formula	symmetry	functional	result
ordered Ta₅Se₀.₅S₁.₅	P4mm	r2SCAN+rVV10	computed Eg (with SOC) 0.00 eV
silver(I) tellurate	Pbam	r2SCAN	G 17.2 GPa; modulus of elasticity 48.8 GPa; Poisson's ratio ν 0.42; density ρ 7.17 g/cm³; bulk modulus 97.3 GPa; AU 5.5